Simulation summary

According to DFT (PBE), a (100)-oriented surface of rutile VO2 (6.8 Å film) (remark: doubtful: it includes the strain energy of another functional's geometry) has a surface energy of 0.58 J/m².
According to DFT (PBE), a (110)-oriented surface of tetragonal Mn2CoAu [#123] (4.2 Å film) (remark: not the ground state; doubtful: it includes the strain energy of another functional's geometry) has a surface energy of 1.52 J/m².
At the DFT (LDA) level, a (001)-oriented surface of B31 NiSi (5.6 Å film) (remark: doubtful: it includes the strain energy of another functional's geometry) shows a surface energy of 2.31 J/m².
At the PW91 level, a (10-10)-oriented surface of hexagonal ZrN [#194] (10.9 Å film) (remark: doubtful: it includes the strain energy of another functional's geometry) shows a surface energy of 2.06 J/m².
According to PET-OMat-S (machine-learned potential), a (110)-oriented surface of tetragonal Mn2ZnAl [#123] (3.8 Å film) has a surface energy of 1.64 J/m².
At the DFT (PBE) level, a (11-20)-oriented surface of rhombohedral NaAlSSe [#160] (16.2 Å film) (remark: doubtful: it includes the strain energy of another functional's geometry) shows a surface energy of 0.34 J/m².
At the DFT (PBEsol) level, a (110)-oriented surface of rock-salt ScS [#225] (5.5 Å film) shows a surface energy of 1.14 J/m².
At the SevenNet-0 (machine-learned potential) level, a (010)-oriented surface of orthorhombic Cs3Rb3Cl3IBr2 [#35] (8.7 Å film) shows a surface energy of 0.12 J/m².
At the PBE+D4 level, a (001)-oriented surface of orthorhombic CsAgCl2 (8.7 Å film) (remark: doubtful: it includes the strain energy of another functional's geometry) shows a surface energy of 0.22 J/m².
According to SevenNet-l3i5 (machine-learned potential), a (11-20)-oriented surface of rhombohedral ordered CdS0.2Se0.8 [#160] (4.3 Å film) has a surface energy of 0.22 J/m².
At the EAM (force field) level, the (110) surface of PdNiAu2 [P4/mmm] (4.1 Å film) shows a surface energy of 1.34 J/m².
At the DFT (PBEsol) level, the (110) surface of SnGeTe2 [P4/mmm] (15.3 Å film) shows a surface energy of 0.24 J/m².
At the SevenNet-0 (machine-learned potential) level, the (010) surface of ZrTiSi4 [Amm2] (5.4 Å film) shows a surface energy of 1.71 J/m².
At the PET-MAD-S 1.6 (machine-learned potential) level, a (11-20)-oriented surface of rhombohedral AgAl [#166] (10.4 Å film) shows a surface energy of 1.06 J/m².
According to DFT (PBE), a (11-20)-oriented surface of rhombohedral BiRuO3 [#161] (8.7 Å film) has a surface energy of 0.80 J/m².
At the DFT (LDA) level, a (0001)-oriented surface of alpha-quartz GeO2 [#152] (9.5 Å film) (remark: doubtful: it includes the strain energy of another functional's geometry) shows a surface energy of 0.71 J/m².
According to DFT (PBE), a (11-20)-oriented surface of trigonal ordered AlP0.5As0.5 [#156] (11.9 Å film) has a surface energy of 0.70 J/m².
According to PET-MAD-S 1.6 (machine-learned potential), a (010)-oriented surface of orthorhombic ordered ThSi0.5Ge0.5 [#26] (5.9 Å film) has a surface energy of 1.45 J/m².
According to DFT (PBE), a (001)-oriented surface of η-AuSn4 [#68] (6.5 Å film) (remark: doubtful: it includes the strain energy of another functional's geometry) has a surface energy of 0.44 J/m².
According to PET-OMAD-S+D3(BJ) (machine-learned potential), the (11-20) surface of Al2CS [R3m] (10.4 Å film) has a surface energy of 1.57 J/m².
According to DFT (LDA), the (11-20) surface of HfNbCN [R3m] (6.3 Å film) has a surface energy of 3.42 J/m².
At the DFT (PBEsol) level, a (110)-oriented surface of cubic Ti2MoAl [#225] (4.4 Å film) shows a surface energy of 2.29 J/m².
At the DFT (PBEsol) level, a (100)-oriented surface of orthorhombic ordered In0.8Ga0.2Sb [#44] (4.6 Å film) shows a surface energy of 0.39 J/m².
At the DFT (r2SCAN) level, the (11-20) surface of rhombohedral Al4C3 [R-3m] (6.6 Å film) shows a surface energy of 1.98 J/m².
According to MACE-MPA-0 (machine-learned potential), the (11-20) surface of ScGaZnO4 [R3m] (4.9 Å film) has a surface energy of 1.14 J/m².
At the DFT (PBEsol) level, a (010)-oriented surface of monoclinic ordered Co2Hf0.5Zr0.5Si2 [#12] (7.4 Å film) shows a surface energy of 2.88 J/m².
According to PET-OMat-S (machine-learned potential), a (100)-oriented surface of orthorhombic PdNiSi2 [#31] (6.8 Å film) has a surface energy of 1.36 J/m².
At the revPBE level, a (100)-oriented surface of tetragonal ZrMoTe8 [#89] (19.7 Å film) (remark: doubtful: it includes the strain energy of another functional's geometry) shows a surface energy of 0.12 J/m².
According to MACE-MPA-0 (machine-learned potential), a (001)-oriented surface of monoclinic AgAl3 [#12] (5.0 Å film) has a surface energy of 0.64 J/m².
According to DFT (r2SCAN), a (100)-oriented surface of tetragonal SrTiO3 [#140] (11.1 Å film) (remark: doubtful: it includes the strain energy of another functional's geometry) has a surface energy of 1.15 J/m².
According to DFT (r2SCAN), a (11-20)-oriented surface of hexagonal ordered Ta0.5Nb0.5C [#187] (7.5 Å film) (remark: doubtful: it includes the strain energy of another functional's geometry) has a surface energy of 2.65 J/m².
According to WC, a (10-10)-oriented surface of trigonal WVN2 [#164] (7.3 Å film) (remark: doubtful: it includes the strain energy of another functional's geometry) has a surface energy of 2.60 J/m².